Simulation summary

## gaseous [(GaBr3)2]⁻, doublet, rearranged, anion of: gallium tribromide dimer
ωB97X-D3(BJ) results
R_Ga–Ga: 2.644 Å
shortest Ga–Br interatomic distance: 2.311 Å

## gaseous [GaBr3]2, name: gallium tribromide dimer
ωB97X-D3(BJ) results
R_Ga–Ga: 3.284 Å
shortest Ga–Br interatomic distance: 2.259 Å